DFT results

When Mo(CO)6 adsorbed on a full inhibitor layer of butylphosphonic acid (bound by BuPO3H2 + OH* → PC4H10O3* + H2O; 3.4 per nm²) on amorphous SiO2 with 4.1 OH per nm² (1.45 nm² cell) is calculated with rev-vdW-DF2//r2SCAN+rVV10 (remark: not checked against measurements; one patch of a glass that a learned potential made; the slab has a lower form), the energy of molecular adsorption, with negative values meaning bound is -0.65 eV. We ran rev-vdW-DF2//r2SCAN+rVV10 on TiCl4 adsorbed on a full inhibitor layer of acetylacetone (enol) (bound by Hacac → C5H7O2* + ½ H2; 2.5 per nm²) on clean Ru(0001) (supercell area of 1.57 nm²) (remark: not checked against measurements) and found that its energy of molecular adsorption, with negative values meaning bound is -0.66 eV. We ran optB88-vdW//r2SCAN+rVV10 on MoO2Cl2 adsorbed on a full inhibitor layer of butyltrihydroxysilane (bound by Si(nBu)(OH)3 + NH2* → SiC4H11O3* + NH3; 3.4 per nm²), less one molecule per cell, on amorphous Si3N4 with 4.3 NH2 and 4.3 NH per nm² (1.16 nm² cell) (remark: not checked against measurements; one patch of a glass that a learned potential made; the reference layer relaxed to a lower form; the slab has a lower form) and found that its energy of molecular adsorption, with negative values meaning bound is -1.35 eV.